First-principles data

SG4 gives the neutral Ge vacancy in Ti3GeN2 (P6_3/mmc, no. 194) (pure-element reservoirs, 48-atom supercell) (remark: doubtful: it includes the strain energy of another functional's geometry) a defect formation enthalpy ΔHf of 2.40 eV.
vdW-DF2 gives TaWReS6 (Cm, no. 8) a conduction-band effective mass of 1.31 m_0.